Simulation summary

* amorphous phase of InGaZnO₄ (3 K/ps quench), O atom (neighbours Ga at 1.81 Å (which has 4 O), Ga at 1.84 Å (4 O), Zn at 1.92 Å (4 O)), defect-free, melt-quenched sample 4, broadened by 1 eV, energy scale aligned to the experimental peak of ZnO: LAK with a full core hole on r2SCAN geometries (remark: such values missed their lab check; a learned potential made the glass) rising-edge energy at 0.25 Mb in the O K-edge absorption spectrum 532.82 eV, intensity-weighted mean energy of the O K-edge absorption (528–548 eV) 538.88 eV, location of the 1st of 3 maxima in the O K-edge absorption cross-section 536.0 eV, O K-edge XAS peak position (peak 2 of 3) 539.0 eV, position of the 3rd of 3 oxygen K-edge X-ray absorption peaks 543.1 eV